Simulation summary

When AlMe2(OiPr) adsorbed on bare GaN(10-10) (coverage 1.01 per nm², intact) is calculated with ωB97M-V//r2SCAN+rVV10 (remark: not checked against measurements; counts from the monomer, though the vapour can be largely dimers; at best metastable, as a reacted form is lower in r2SCAN+rVV10), the adsorption energy (negative if bound) is -3.65 eV.
We ran r²SCAN on niobium (Im-3m, no. 229) ((110)[001] shear loading, all other σ$_{ij}$ = 0) (remark: the structure may change to another form before the highest stress; past the first instability in r2SCAN) and found that its strain energy (at 35% shear strain) is 253.0 meV/atom, its strain energy (at 38.5% shear strain) is 324.2 meV/atom, its strain energy (at 40.2% shear strain) is 359.9 meV/atom and its strain energy (at 42% shear strain) is 394.6 meV/atom.
When tetragonal molybdenum monoboride ((101)-oriented single crystal, current direction [010], completely diffuse boundary scattering at the surfaces) is calculated with r2SCAN + a Boltzmann size-effect model (remark: not checked against measurements; its bulk resistivity comes from a calculation that missed its lab check), the thin-film resistivity at 295 K (5 nm thick) is 22.2 μΩ cm, the thin-film resistivity at 295 K (10 nm thick) is 17.2 μΩ cm and the thin-film resistivity at 295 K (20 nm thick) is 14.5 μΩ cm.
We ran LDA on r2SCAN+rVV10 geometries on a polar Pca2_1 Hf$_{0.5}$Zr$_{0.5}$O$_2$(111) slab between the (0001) faces of two ruthenium electrodes shorted together (6 cation planes thick, ordered alloy, hcp Ru strained to fit the film, abrupt single-domain model, polarization counted from cubic fluorite, with Sc in place of all the outermost cations and 1/2 O removed for each outermost cation at its top interface, polarized toward the top interface) (remark: not checked against measurements) and found that its out-of-plane electric field in the film (negative if it opposes the polarization) is 2.0 MV/cm.
We ran harmonic transition-state theory on rev-vdW-DF2 on the reaction Si2H6* → SiH3SiH2* + H* on Co/Si-terminated CoSi(100) precovered with 3.2 Me-amd per nm² (1.56 nm² cell, Me-amd: N,N'-dimethylacetamidinate) (remark: this method missed its lab check on clean surfaces' barriers; it may split as it lands; the layer has a lower arrangement that the search missed) and found that its log10 of the forward rate constant in s⁻¹ (200 °C) is 12.5, its log10 of the forward rate constant in s⁻¹ (300 °C) is 12.6 and its log10 of the forward rate constant in s⁻¹ (400 °C) is 12.8.
When Si_C near the nitrided SiO$_2$/4H-SiC(11-20) heterointerface (in 4H-SiC, d = 5.3 Å from interface 2, site CN = 4 (Si)) is calculated with HSE06 (remark: one site in one model; shallow levels aren't counted), the stable charge with the Fermi level at the VBM of 4H-SiC is 1 e and the stable charge with the Fermi level at the CBM of 4H-SiC is 0.00 e.
When the point defect Fe$_{Hf}$ in monoclinic hafnium oxide (q = -1, spin state 2S = 5) is calculated with r2SCAN + T-matrix (remark: not checked against measurements; the defect's scattering is probably a little low; a charged defect's resonance can depend on the cell's size; leaves out scattering by the defect's spin or reorientation; the host's anharmonic force constants fit less well than usual), the lowest resonant phonon-scattering frequency (sharp or broad, from the scattering phase shifts) is 8.1 THz.
We ran rev-vdW-DF2 on F elimination from adsorbed IrF$_6$ to adsorbed IrF$_5$ on Si-terminated IrSi(011) (lattice axes b < a < c) carrying 7.6 I/nm² (surface cell area 1.57 nm²) (remark: this method missed its lab check on clean surfaces' barriers; the layer rearranges into a higher form than its reference, and a lower one may exist; the clean surface's value is doubtful) and found that its energy of the transition state less that on the clean surface, both relative to the gas is 1.99 eV.
We ran G0W0@ωB97X-D3(BJ)//ωB97X-D3(BJ) on gaseous Si(OMe)3(OCH2CF3) (name: trimethoxy(2,2,2-trifluoroethoxy)silane) (remark: not checked against measurements) and found that its binding energy of occupied level 21 (counted from the highest, with levels of like energy grouped) is 20.2 eV, its binding energy of occupied level 22 (counted from the highest, with levels of like energy grouped) is 22.4 eV, its binding energy of occupied level 23 (counted from the highest, with levels of like energy grouped) is 22.6 eV, its binding energy of occupied level 24 (counted from the highest, with levels of like energy grouped) is 23.1 eV, its binding energy of occupied level 25 (counted from the highest, with levels of like energy grouped) is 25.1 eV and its binding energy of occupied level 26 (counted from the highest, with levels of like energy grouped) is 31.4 eV.
When a free-standing 2.99 nm thick (0001) film of Cu2Al3 (P-3m1) (30 atomic layers, both faces Al-terminated and cut 0.95 Å above the next Cu layer) is calculated with r²SCAN (remark: magnetic here, unlike the bulk, perhaps spuriously; another spin state competes), the largest atomic magnetic moment is 0.06 μB, the lowest atomic magnetic moment (negative if opposed to the largest) is 0.00 μB and the net sum of the atomic magnetic moments (per 30-atom cell) is 0.20 μB.
We ran r²SCAN on an O atom (bonded to 2 In and 1 Ga; 3.19 Å from the defect) at an O vacancy (charge +2; the missing O was bonded to 1 Ga and 3 Zn; nearest metals Zn at 2.4 Å, Zn at 2.5 Å, Zn at 2.6 Å, Ga at 2.7 Å and In at 3.1 Å) in amorphous 3:2:1 indium-gallium-zinc oxide (remark: such values missed their lab check; a learned potential made the glass) and found that its quadrupole coupling C_Q of ¹⁷O is 5.23 MHz and its field-gradient asymmetry η is 0.70.
We ran r2SCAN+rVV10 with HSE06 band edges on the point defect Cr$_{i}$ in BiSbTe$_3$ (P2/m, no. 10) (ordered alloy, at the chemical-potential limit that minimizes the defect formation energy, μ_Cr = -0.82 eV referenced to the element) (remark: an unsure finite-size correction; a lower state may be missing; not checked against measurements) and found that its formation energy with Fermi level at valence band top (charge +2) is 0.79 eV, its formation energy with Fermi level at valence band top (charge +1) is 1.02 eV and its formation energy with Fermi level in mid gap is 1.33 eV.
We ran DD-PBE0 on HSE06 geometries on the point defect Co$_{Ge}$ in diamond-cubic germanium (Fd-3m, no. 227) (at the measured lattice, charge -1, spin 1, about C3v symmetry, nucleus: Ge with 1 Co at 2.36 Å and 3 Ge at 2.43 to 2.47 Å, 2.36 Å from the atom with the most spin, mean of 3 alike) (remark: a mean over unlike nuclei or directions; sensitive to the k-mesh) and found that its net spin on the atom (in its Voronoi cell) is 0.035 electrons.
When an ordered monolayer of the carboxylic acid C12H24O3 (R-COOH → RCOO* + ½ H2, R = 11-hydroxyundecyl) on adsorbate-free Rh(111) surface (packing density 4.6 molecules/nm², 2 per supercell) is calculated with rev-vdW-DF2 (remark: this kind of calculation missed its lab check; such tilts were far too large), the mean tilt of the tails from the surface normal is 37 degrees.
We ran PBEsol on r2SCAN geometries on an B atom occupying an Ru site in amorphous Ru$_{80}$P$_{20}$ (averaged over the different sites) (remark: not checked against measurements; a learned potential made the glass; some hops differ from the host atom's; sites were chosen for an easy hop of the host's atom) and found that its binding energy to a neighbouring Ru vacancy (positive if they attract) is 0.02 eV.
We ran RPBE on a 6-atom Sn cluster on bare C54-TiSi2(001) (unreacted with the surface) (remark: the same calculation in r2SCAN+rVV10 missed its lab check; the thin slab distorts; the surface is metastable, as it has a lower form) and found that its energy of the heaped or upright form less the flat-lying form is 0.74 eV.